When the reaction SbH3(g) → SbH2* + H* (dissociative adsorption) at the two atoms of one dimer (bare Si and bare Si) on clean Si(001)-2×1 (2.36 nm² cell) is calculated with transition-state theory on r²SCAN+rVV10 (remark: this method missed its lab check on barriers; a lower path may exist), the decadic logarithm of the rate per available site in 1/s, from the gas phase over the barrier, at 1 Torr and 800 °C is 4.3, the decadic logarithm of the rate per available site in 1/s, from the gas phase over the barrier, at 1 Torr and 1000 °C is 4.1, the log10 k$_{ads}$→TS (k in s⁻¹) at 400 °C is 9.1, the log10 k$_{ads}$→TS (k in s⁻¹) at 600 °C is 9.9, the log10 k$_{ads}$→TS (k in s⁻¹) at 800 °C is 10.4 and the log10 k$_{ads}$→TS (k in s⁻¹) at 1000 °C is 10.8.